First-principles data

## clean monoclinic HfO2(-111) surface, surface Hf atom (bonded to 6 O, and to N of the adsorbate; 0.8 Å below the adsorbate-free surface's top heavy atom; one of 2 alike) beside intact adsorbed Ta(NMe2)5, coverage 0.76 × 10¹⁴ cm⁻²
PBEsol ΔSCF on r²SCAN+rVV10 geometries results
remark: its lab check passed, but had no case like this; partly dissociated, with a bond stretched by over 18%; less sure for a transition metal in a compound
XPS chemical shift of Hf 4f7/2 from the substrate component: -0.12 eV